Calculated properties

HfNbNO3 (No. 4); DFT (r2SCAN); minimum nearest-neighbour distance 1.938 Å
MnNbSi2 (No. 4); DFT (PBEsol); minimum nearest-neighbour distance 2.286 Å
SnGeSb2Te5 (Cm); DFT (PBE); minimum nearest-neighbour distance 2.819 Å